Computed values

crystal  symmetry  system  theory  result
In₂AuCoSb₂  R3̄m  (112̄0) face, film 4.4 angstroms in thickness  PBEsol+DMFT  max. long-lived d moment (PM state) 0.273 μ_B; maximum instantaneous local moment of a d shell 1.432 μ_B; quasiparticle mass renormalization 1.260
Sc₂Co₃Pt  R3̄m  neutral antisite platinum on the cobalt sublattice, cell size N_atoms = 24  PBEsol+DMFT  max. long-lived d moment (PM state) 0.348 μ_B; maximum instantaneous local moment of a d shell 1.479 μ_B
Hf₂NbAl  Cmcm  -  PBEsol+DMFT  max. long-lived d moment (PM state) 0.173 μ_B; maximum instantaneous local moment of a d shell 1.736 μ_B; quasiparticle mass renormalization 1.066
FeCo₄Ir₇  P2/m  -  PBEsol+DMFT  max. long-lived d moment (PM state) 1.956 μ_B; maximum instantaneous local moment of a d shell 2.464 μ_B